Computed values

intermediate in the aqueous cleavage of the Si-O bond of Si(OSiH3)2(CH3)-OSiH3 (a cluster model of a low-k organosilicate) by NH2O⁻, 3 further explicit waters, etchant at 1 mol/L, associative path; at this point: adduct / B3LYP-D4/C-PCM / Si–O_LG distance (LG: leaving group) 1.689 angstrom
intermediate in the aqueous cleavage of the Si-O bond of SiF3-OSO2OH (a cluster model of SiO2 in sulfuric acid) by HF, 3 further explicit waters, etchant at 1 mol/L, associative path; at this point: adduct / B3LYP-D4/C-PCM / Si–O_LG distance (LG: leaving group) 1.698 angstrom
second transition state in the aqueous cleavage of the Si-O bond of Si(CH3)(OH)2-OSiH3 (a cluster model of a low-k organosilicate) by H2F3⁻, 3 further explicit waters, etchant at 1 mol/L, associative path; at this point: H transfer / B3LYP-D4/C-PCM / Si–O_LG distance (LG: leaving group) 1.670 angstrom / unsigned wavenumber of the imaginary mode 130 cm-1
second transition state in the aqueous cleavage of the Si-O bond of Si-OH at a corner of the cage Si4O6, whose other corners bear H (a cluster model of SiO2) by F⁻, 3 further explicit waters, etchant at 1 mol/L, associative path; at this point: Si-O forms / B3LYP-D4/C-PCM / Si–O_LG distance (LG: leaving group) 1.708 angstrom / unsigned wavenumber of the imaginary mode 111 cm-1 / bond-forming Si–O distance 2.653 angstrom / ∠(forming bond, bond to LG) 82 degrees
first transition state in the aqueous cleavage of the Si-O bond of Si(OH)F2-OSiH3 (a cluster model of SiO2) by water (helped by acetic acid), 3 further explicit waters, etchant at 1 mol/L, associative path; at this point: Si-O forms / B3LYP-D4/C-PCM / Si–O_LG distance (LG: leaving group) 1.616 angstrom / unsigned wavenumber of the imaginary mode 165 cm-1 / bond-forming Si–O distance 2.274 angstrom / ∠(forming bond, bond to LG) 83 degrees
gas-phase reaction Si(CH3)3(OCH3) + Si(OOH)(OSiH3)3 → Si(CH3)3(OOSi(OSiH3)3) + CH3OH, second reactant: a molecular model of a hydroperoxide; surface modeled: silica / ωB97X-D3(BJ) / length of the new silicon–oxygen bond in the first reaction product 1.70 angstrom / first-product Mayer bond order for the newly created Si–O bond 0.92 / reaction-centre Si charge in the first product by Hirshfeld partitioning 0.44 e / length of the newly formed H–O bond in the second product 0.96 angstrom / Mayer bond index for the H-O bond formed in the second product 0.98
first saddle point along the Si–O bond-breaking path for Si(OH)2F-OSiH3 (SiO2 cluster model) + HF + H3O⁺ in water, 3 further explicit waters, etchant at 1 mol/L, its parts already together, associative path; at this point: Si-F forms and H transfer / B3LYP-D4/C-PCM / Si–O_LG distance (LG: leaving group) 1.617 angstrom / unsigned wavenumber of the imaginary mode 241 cm-1 / bond-forming Si–F distance 2.251 angstrom / ∠(forming bond, bond to LG) 83 degrees
first transition state in the aqueous cleavage of the Si-O bond of Si(OH)-O at a bridgehead of the cage Si(OSiH2O)3SiH (a cluster model of SiO2) by water, 3 further explicit waters, in pure water, associative path; at this point: Si-O forms / B3LYP-D4/C-PCM / Si–O_LG distance (LG: leaving group) 1.663 angstrom / unsigned wavenumber of the imaginary mode 80 cm-1 / bond-forming Si–O distance 2.160 angstrom / ∠(forming bond, bond to LG) 85 degrees